DFT results

- amorphous Ta2O5 with 4.7 OH per nm², reaction Mo(PhEt)2 → Mo(PhEt)* + PhEt (Mo(PhEt)2 = bis(ethylbenzene)molybdenum), 1.27 nm² cell: HSE06-D3(BJ)//r²SCAN+rVV10 (remark: r2SCAN+rVV10 missed its lab check on barriers; a lower path may exist; crowded by its periodic images; from a constrained structure, not a true saddle; one patch of a glass that a learned potential made; the slab has a lower form) reaction barrier from the adsorbed state 2.87 eV
- 4H-silicon carbide (space group #186), Ir_Si, 4H, hexagonal silicon site, +1 charge state, defect density 1e20 cm⁻³, electron-phonon scattering neglected, isotropic average: PBEsol (partly with r²SCAN force constants) + T-matrix and Boltzmann transport (remark: the same calculation in r2SCAN missed its lab check on dopants that give free carriers; the defect's scattering is probably a little low; from a small supercell, whose images affect the defect strongly; the force constants are rough) lattice thermal conductivity κL at 200 K 173 W/m·K, lattice thermal conductivity κL at 400 K 107 W/m·K, lattice thermal conductivity κL at 600 K 78.7 W/m·K
- amorphous SiO2 on amorphous InGaZnO4 (model 2), O atom (bonded to 1 Si at 1.60 Å and 1 Zn at 1.91 Å with an angle of 124°; 3.2 Å from the defect's centre; 0.1 Å into the amorphous SiO2 from the interface) at an O vacancy with added 2 F (charge 0; 1.5 Å into the amorphous InGaZnO4 from the interface) in a stack: HSE06 ΔSCF (remark: atoms' shifts narrowly missed their lab check; one small model of the interface; includes a wider rearrangement of the stack; includes this model's interface dipole) O 1s binding energy shift relative to the average inside the defect-free amorphous InGaZnO4 -0.14 eV
- free-standing Hf0.5Zr0.5O2 slab (parent phase: polar orthorhombic Pca21, orientation: (001), cation layers: 4), pristine surfaces, after in-plane lattice relaxation, polar axis [001], Hf and Zr occupying alternate planes, areas and face polarity assigned from the unrelaxed cut: HSE06 on r²SCAN+rVV10 geometries (remark: not checked against measurements; the film left that phase as it relaxed, and what it became depends on the search) surface excess energy per unit area relative to the parent crystal, averaged over both sides 0.777 J m⁻², relative energy with the bulk monoclinic (P21/c) phase set to zero 387.5 meV per cation, vacuum-level shift on going from the negatively to the positively polarised face 0.00 eV
- fluorinated β-Ga2O3(010), with 11.6 F per nm², reaction Ga* + 3 F* + 2 HI(g) → Ga vacancy + GaFI2(g) + 2 HF(g) at a top Ga atom (originally bonded to 3 F and 2 O), 1.37 nm² cell: rev-vdW-DF2//r²SCAN+rVV10 (remark: r2SCAN+rVV10 missed its lab check on which materials etch; the surface is metastable, as it has a lower form) energy change of the overall reaction per etched atom 2.79 eV
- Si(110) surface with each topmost Si atom bonded to one F atom, etch step (*Si)SiF3 + *Si-F → *Si-*Si + SiF4(g) (SiF4 leaving, with a neighbour's F; once the site has reacted with 2 F2), lateral cell size: 1.25 nm²: HSE06-D3(BJ)//r²SCAN+rVV10 (remark: its k-points omit Γ, so the gap may be too wide; the saddle covers only a later part of the step) theoretical thin-slab band gap including surface states at the transition state 2.20 eV
- O2 on Si-terminated Mo3Si(110): optB88-vdW//rev-vdW-DF2 (remark: the same calculation in rev-vdW-DF2 missed its lab check on binding energies) Gibbs adsorption energy within the harmonic approximation at 200 °C and 10 Pa -1.38 eV, Gibbs adsorption energy within the harmonic approximation at 300 °C and 10 Pa -1.14 eV, Gibbs adsorption energy within the harmonic approximation at 400 °C and 10 Pa -0.90 eV
- the reaction SiFN(CH3)2* → N(CH3)2* + SiF* on Ni/Si-terminated NiSi(111): RPBE//rev-vdW-DF2 (remark: not checked against measurements; the surface itself rearranges) energy change of the surface reaction, each species adsorbed on its own -0.49 eV
- fifth transition state in the aqueous cleavage of the Si-O bond of Si(OH)3-OGa(OH)2(H2O) (a cluster model of a silicate of Ga) by HF with H3O⁺, 3 further explicit waters, etchant at 1 mol/L, its parts already together, associative path; at this point: Si-O breaks: ωB97M-V/SMD//B3LYP-D4 Wiberg bond index of the Si–O bond to the leaving group 0.20, IAO charge on the central Si atom 1.96 e, q_IAO(leaving O) -0.85 e
- partially F-terminated AlN(0001) (three F to every four top Al atoms), Cl atom (bonded to Al of the surface) of reacted AlCl3 (split into AlCl2 (on Al and F) and Cl (on Al)), adsorption density 1.00 nm⁻²: r²SCAN ΔSCF on r²SCAN+rVV10 geometries (remark: its lab check passed, but had no case like this; the slab has an unscreened polarization field; the slab's own field lowers the top's lines by roughly 0.55 eV against the substrate's; other products may be lower) BE(Cl 2p3/2) relative to E_vac of the surface prior to adsorption (single-line experimental calibration) 204.55 eV
- ZnO (space group P63mc), I3 (T2) stacking fault on (0001), repeated every 52 Å: r2SCAN (remark: not checked against measurements) theoretical narrowing of the energy gap Eg 0.051 eV, VBM shift relative to the perfect crystal 0.029 eV, conduction band minimum relative to that of the pristine bulk -0.021 eV
- Mo(CH3C(CH2)(CH3)N) adsorbed on Si-terminated Mo5Si3(110): rev-vdW-DF2 Bader charge on the adsorbate (net) -0.50 e, adsorbate-induced work function change, one adsorbate per 1.01 nm² -0.54 eV, highest-frequency harmonic mode of the adsorbate 3012 cm-1
- reaction Hf(HN(CH3)2)(N(CH3)2)2(NH)* → Hf(N(CH3)2)2(NH)* + HN(CH3)2* on Hf/N-terminated HfN(100): r²SCAN+rVV10//rev-vdW-DF2 (remark: the same calculation in rev-vdW-DF2 missed its lab check; the program warned about an electronic state) activation energy from the adsorbed reactant 1.17 eV
- Rh_2 cluster on graphene, lowest total energy among the structures sampled, no cluster-surface reaction: r²SCAN+rVV10 (remark: this method missed its lab check) Eb/n relative to isolated adatoms (positive = attractive) 0.70 eV, binding energy of one atom to the rest of the adsorbed cluster, relative to an isolated adatom (positive if bound) 1.40 eV, energy per metal atom referenced to the bulk phase of the metal 3.69 eV, energy released per atom on forming the adsorbed cluster from free gas-phase atoms (positive if exothermic) 2.10 eV
- O-covered Mo(110) (0.50 ML, threefold sites, 2×1), N atom (in N2; bonded to N, and to Mo of the surface) of reacted N2O (split into N2 (on Mo) and O (on Mo)), adsorption density 0.89 nm⁻²: RPBE ΔSCF on r²SCAN+rVV10 geometries (remark: not checked against measurements; other products may be lower) N 1s binding energy shift relative to N bonded to N in gas-phase N2O, after adding the work function of the adsorbate-free surface -3.32 eV
- low-density a-InGaZnO4 (ρ = 5.24 g/cm³), In atom (bonded to 5 O at 2.04 to 2.29 Å), melt-quench model no. 3, without defects: HSE06 on r²SCAN geometries (remark: such values missed their lab check, which had only other elements; a learned potential made the glass; the sign means little, as η is near 1) C_Q (e²qQ/h) of ¹¹⁵In 152 MHz
- non-crystalline In–Ga–Zn oxide with [In]:[Ga]:[Zn] = 1:1:2, Zn atom (bonded to 4 O at 1.94 to 2.04 Å), melt-quench model no. 3, without defects: r2SCAN (remark: such values missed their lab check; a learned potential made the glass) ⁶⁷Zn quadrupolar coupling constant C_Q -12.8 MHz, asymmetry parameter η of the electric field gradient tensor 0.88
- titanium aluminide (space group #123), interstitial N (N_i) diffusion: RPBE on rescaled r²SCAN geometries (remark: not checked against measurements; run without spin, though r2SCAN would give the crystal moments; reaching this path from the most stable site may cost more) migration barrier for 3D diffusion without ZPE correction 2.21 eV, migration energy Em for three-dimensional diffusion including r2SCAN ZPE 2.18 eV
- reaction Ru(acac)2(CO)2* + O* → Ru(CH3C(O)CHC(CH2)O)(acac)(CO)2* + OH* on Ru(10-15), acac: acetylacetonate: harmonic transition-state theory on rev-vdW-DF2 (remark: this method missed its lab check on barriers; a lower path, on which other bonds change too, may exist) log10 of the forward rate constant in s⁻¹ at 200 °C, per site at unit coverages -0.5, log10 of the forward rate constant in s⁻¹ at 300 °C, per site at unit coverages 1.7, log10 of the forward rate constant in s⁻¹ at 400 °C, per site at unit coverages 3.3, log10 of the backward rate constant in site⁻¹ s⁻¹ at 300 °C and unit coverages -14.6
- second transition state in the aqueous cleavage of the Si-N bond of Si(NH2)2F-NHSiH3 (a cluster model of silicon nitride) by HF2⁻ with NH4⁺, 3 further explicit waters, etchant at 1 mol/L, its parts already together, associative path; at this point: H transfer: B3LYP-D4/C-PCM Si(central)–N(leaving) bond length 1.709 angstrom, imaginary frequency magnitude 1063 cm-1
- TiN(100) (clean surface), surface Ti atom (bonded to 5 N, and to O of the adsorbate; 0.1 Å below the adsorbate-free surface's top heavy atom) beside intact adsorbed AlMe2(OiPr), adsorption density 0.86 nm⁻²: RPBE ΔSCF on r²SCAN+rVV10 geometries (remark: its lab check passed, but had no case like this) Ti 2p3/2 chemical shift referenced to the substrate's own Ti 2p3/2 line 0.16 eV
- hydrogenated amorphous silicon carbonitride (SiCN:H) with 39% H (modelled as Si36N22C28H54), reaction Si-C + HCl → Si-Cl + H-C of one molecule with one Si-C bond, at one 1.87 Å bond picked as typical, with the attacked Si bonded to 1 N and 3 C, and the leaving C to 2 H and 2 Si at angles of 105°, 113° and 117° to the bond: r²SCAN+rVV10 (remark: the glass is a bond-switching model) change in zero-point energy on forming the prereaction complex from the gas-phase molecule and the empty glass 0.03 eV, ZPE correction to ΔE_rxn (relative to the separated gas molecule and glass) 0.17 eV
- diffusion of subsurface H toward the Al/Sc-terminated Al3Sc(111) surface, from the most stable absorbed state of H at depth 2.15–4.3 Å to that at depth ≤ 2.15 Å, at 1.1 atoms/nm², tunneling ignored: BEEF-vdW + harmonic transition-state theory on rescaled rev-vdW-DF2 geometries and vibrations (remark: not checked against measurements) log₁₀(k/s⁻¹) at 200 °C 12.1, log₁₀(k/s⁻¹) at 300 °C 12.3, log₁₀(k/s⁻¹) at 400 °C 12.4
- reaction Bi(SiH3)3(g) + e⁻ → Bi(SiH3)2(g) + SiH3⁻(g): ωB97M-V//ωB97X-D3(BJ) (remark: not checked against measurements) thermochemical reaction threshold ΔE(0 K) 0.87 eV
- monoclinic (P21/c) ZrO2 with Al on 6.25% of the cation sites, Sc on 6.25% of the cation sites and compensating vacancies on 3.12% of the O sites, stress-free, one quasi-random Zr28Al2Sc2O62 cell: PBEsol εr^S (static, mean) 20.7, minimum principal value of the static relative permittivity tensor at fixed strain 17.4, middle principal static relative permittivity at fixed strain 21.2, largest principal static dielectric constant at fixed strain 23.4
- wurtzite-type Al0.75Sc0.25N with boron substituted on 8.33% of the cation sites, (0001) film, εxx = εyy = +1%, single SQS cell (Al32Sc12B4N48): LDA (remark: not checked against measurements) clamped static relative permittivity perpendicular to the c axis 10.27, static dielectric constant along c at fixed strain 13.50
- hexagonal gallium(III) nitride, Ti_Ga, charge 0, spin 1/2, about Cs symmetry, nucleus: Ga with 4 N at 1.94 to 1.96 Å, 3.16 Å from the atom with the most spin, mean of 2 alike: r²SCAN on HSE06 geometries CQ(⁶⁹Ga) -2.99 MHz, atomic spin population (Voronoi partitioning) 0.006 electrons
- [Ga(HO2)(H2O)5]2+ (solvent: water), octahedral, singlet, ligand bound by 1 O, protonated at O; ligand, in any protonation state: peroxide: ωB97M-V/SMD//B3LYP-D4 with no outer waters IAO-derived charge on the gallium atom 1.38 e, IAO-derived net charge of bound HO2 -0.55 e, mean IAO partial charge on the H₂O ligands 0.23 e, IAO charge on the most positive H 0.455 e
- amorphous HfO2 surface with an OH density of 6.7 nm⁻², reaction Ru(tmm)(CO)3 → Ru(tmm)(CO)2* + CO (Ru(tmm)(CO)3 = tricarbonyl(trimethylenemethane)ruthenium) at a full inhibitor layer of bis(dimethylamino)dimethylsilane (bound by SiMe2(NMe2)2 + H* → SiC4H12N* + C2H7N; 1.7 per nm²), less one molecule per cell,, A = 1.19 nm², P = 10 Pa: transition-state theory on optB88-vdW//r²SCAN+rVV10 (remark: not checked against measurements; a spectator ligand has slipped on or left its metal; one patch of a glass that a learned potential made; with estimated vibrations) log10 of the net rate per site in s⁻¹ at 150 °C, for this reaction in the absence of competing ones -8.1, log10 of the net rate per site in s⁻¹ at 250 °C, for this reaction in the absence of competing ones -6.5, log10 of the net rate per site in s⁻¹ at 350 °C, for this reaction in the absence of competing ones -5.4
- hexagonal La2O3 (space group P-3m1), vacancy of La, charge -2, spin 1/2, about Cs symmetry, nucleus: O with 4 La at 2.36 to 2.55 Å and 1 O at 2.41 Å, part of the defect, 2.41 Å from the atom with the most spin: HSE06 (remark: this charge is never the stable one; the state is in doubt) ¹⁷O principal hyperfine coupling constant (smallest in magnitude) 4.70 MHz, intermediate-magnitude principal value of the ¹⁷O hyperfine tensor 5.24 MHz, largest-magnitude principal value of the ¹⁷O hyperfine tensor -134 MHz, core correction A1c to the ¹⁷O Fermi-contact hyperfine coupling 40.4 MHz
- amorphous SiO2 with 4.1 OH per nm², reaction O-H* + Hf(OiPr)4 → O-Hf(OiPr)3* + iPrOH (Hf(OiPr)4 = tetraisopropoxohafnium), 1.45 nm² cell: r²SCAN+rVV10 (remark: not checked against measurements; one patch of a glass that a learned potential made; the slab has a lower form) ΔE, separated reactants → adsorbed products -2.14 eV, reaction energy to the fully separated products, referenced to the separated reactants -1.20 eV, energy required to desorb the gaseous product 0.94 eV
- the gas-phase reaction AlH2(OSiMe3) → AlH + SiMe3(OH): transition-state theory on ωB97M(2)//PBE0-D3(BJ) (remark: not checked against measurements) log10[k∞(200 °C)/s⁻¹] -22.2, log10[k∞(300 °C)/s⁻¹] -16.0, log10[k∞(400 °C)/s⁻¹] -11.7